Simulation summary

compound, space group, method, result
Al2Te2Se, #44, r²SCAN+rVV10, Vzz(Se) -22.6 ×10²¹ V/m²; EFG asymmetry parameter η at the Se site 0.54
BaV13O18, P-1, r²SCAN+U, Vzz(Ba) -4.96 ×10²¹ V/m²; EFG asymmetry parameter η at the Ba site 0.36; absolute value of eQV_zz/h at the barium nucleus 28.3 MHz; frequency of the uppermost Ba NQR line 14.5 MHz
Ti2Pu2O5S2, #139, r2SCAN meta-GGA, Vzz(Ti) 2.72 ×10²¹ V/m²; EFG asymmetry parameter η at the Ti site 0.00; absolute value of eQV_zz/h at the titanium nucleus 16.2 MHz; frequency of the uppermost Ti NQR line 3.48 MHz; Vzz(S) 0.46 ×10²¹ V/m²; EFG asymmetry parameter η at the S site 0.00
Ca6RhSb2, P-62m, r²SCAN+rVV10, Vzz(Rh) 3.94 ×10²¹ V/m²; EFG asymmetry parameter η at the Rh site 0.00; Vzz(Sb) -1.54 ×10²¹ V/m²; EFG asymmetry parameter η at the Sb site 0.00; absolute value of eQV_zz/h at the antimony nucleus 20.2 MHz; frequency of the uppermost Sb NQR line 6.07 MHz
Au4Mg4Y3, #71, r2SCAN meta-GGA, Vzz(Mg) -1.13 ×10²¹ V/m²; EFG asymmetry parameter η at the Mg site 0.44; absolute value of eQV_zz/h at the magnesium nucleus 5.44 MHz; frequency of the uppermost Mg NQR line 1.57 MHz
MgHfZnIn, Pmmm, r2SCAN meta-GGA, Vzz(Mg) 1.49 ×10²¹ V/m²; EFG asymmetry parameter η at the Mg site 0.12; absolute value of eQV_zz/h at the magnesium nucleus 7.19 MHz; frequency of the uppermost Mg NQR line 2.15 MHz; Vzz(Hf) -4.02 ×10²¹ V/m²; EFG asymmetry parameter η at the Hf site 0.89
K2Zn3ScF12, R-3m, r2SCAN meta-GGA, Vzz(K) 0.23 ×10²¹ V/m²; EFG asymmetry parameter η at the K site 0.00; absolute value of eQV_zz/h at the potassium nucleus 0.340 MHz; frequency of the uppermost K NQR line 0.170 MHz; Vzz(Zn) -3.77 ×10²¹ V/m²; EFG asymmetry parameter η at the Zn site 0.49
Pt2RhCr, #123, r2SCAN meta-GGA, Vzz(Cr) 0.51 ×10²¹ V/m²; EFG asymmetry parameter η at the Cr site 0.00; absolute value of eQV_zz/h at the chromium nucleus 1.86 MHz; frequency of the uppermost Cr NQR line 0.932 MHz; Vzz(Rh) -1.69 ×10²¹ V/m²; EFG asymmetry parameter η at the Rh site 0.00
TiRb3OF5, #107, r2SCAN meta-GGA, Vzz(Ti) -6.96 ×10²¹ V/m²; EFG asymmetry parameter η at the Ti site 0.00; absolute value of eQV_zz/h at the titanium nucleus 41.6 MHz; frequency of the uppermost Ti NQR line 8.91 MHz; Vzz(O) -3.15 ×10²¹ V/m²; EFG asymmetry parameter η at the O site 0.00
Ca2Au4Ga3Al, P-4m2, r2SCAN meta-GGA, Vzz(Ca) 0.80 ×10²¹ V/m²; EFG asymmetry parameter η at the Ca site 0.32; absolute value of eQV_zz/h at the calcium nucleus 0.792 MHz; frequency of the uppermost Ca NQR line 0.168 MHz; Vzz(Al) -1.03 ×10²¹ V/m²; EFG asymmetry parameter η at the Al site 0.00
InNi6Mn, #123, r2SCAN meta-GGA, Vzz(Mn) -0.18 ×10²¹ V/m²; EFG asymmetry parameter η at the Mn site 0.00; absolute value of eQV_zz/h at the manganese nucleus 1.43 MHz; frequency of the uppermost Mn NQR line 0.428 MHz; Vzz(In) 0.83 ×10²¹ V/m²; EFG asymmetry parameter η at the In site 0.00
InPdMg3, #12, r2SCAN meta-GGA, Vzz(Pd) 2.27 ×10²¹ V/m²; EFG asymmetry parameter η at the Pd site 0.49; absolute value of eQV_zz/h at the palladium nucleus 36.3 MHz; frequency of the uppermost Pd NQR line 10.4 MHz; Vzz(In) 4.03 ×10²¹ V/m²; EFG asymmetry parameter η at the In site 0.90
CrCs3S3, #64, r²SCAN+rVV10, Vzz(Cr) 0.56 ×10²¹ V/m²; EFG asymmetry parameter η at the Cr site 0.51; absolute value of eQV_zz/h at the chromium nucleus 2.03 MHz; frequency of the uppermost Cr NQR line 1.06 MHz
V2FeRaNa2O8, #12, r²SCAN+U, Vzz(Na) -0.51 ×10²¹ V/m²; EFG asymmetry parameter η at the Na site 0.21; absolute value of eQV_zz/h at the sodium nucleus 1.28 MHz; frequency of the uppermost Na NQR line 0.645 MHz; Vzz(Ra) -40.5 ×10²¹ V/m²; EFG asymmetry parameter η at the Ra site 0.03
SnBr4·5H2O, #15, r²SCAN+rVV10, Vzz(Sn) -3.87 ×10²¹ V/m²; EFG asymmetry parameter η at the Sn site 0.23
ZrCaP2, #166, r2SCAN meta-GGA, Vzz(Ca) -0.20 ×10²¹ V/m²; EFG asymmetry parameter η at the Ca site 0.00; absolute value of eQV_zz/h at the calcium nucleus 0.193 MHz; frequency of the uppermost Ca NQR line 0.041 MHz; Vzz(Zr) -1.84 ×10²¹ V/m²; EFG asymmetry parameter η at the Zr site 0.00